Within r2SCAN+rVV10, P substituting for Si at the coincidence interface of Pnma NiSi(010) with two sheets of graphene (most stable site, one solute atom per 1.13 nm², matched at 4:21 surface cells, rotated by 12.6°, graphene strained by 2.4% and 1%) (remark: an idealized interface, with no sites tried inside the graphene) is found to have a shortest P-Ni distance from the solute of 2.17 Å, a shortest P-Si distance from the solute of 2.53 Å, a Bader charge of the P solute of -0.37 e and a Voronoi volume of the P solute of 19.0 Å³.